Q: What does r²SCAN on r²SCAN+rVV10 geometries give for an N atom (in C6H18HfN3; bonded to 2 H and Hf; accepting an H bond from N) of the adsorbed product of the step N-Hf(NEtMe)3* + NH3 → N-Hf(NH2)(NEtMe)2* + HNEtMe (earlier: Hf(NEtMe)4 binds at N-H and loses NEtMe as HNEtMe) on Si3N4(0001) (β phase, NH2: 6.0 nm⁻², NH: 6.0 nm⁻²) (surface concentration Γ = 0.67 nm⁻²) (remark: the product may have lower forms)?
A: The Bader charge of N (ground state) is -1.39 e, the Bader charge of N (with the core hole, counting its charge) is -1.27 e and the adsorbate's gain of Bader electrons with the core hole (which overstates the charge transfer) is 0.17.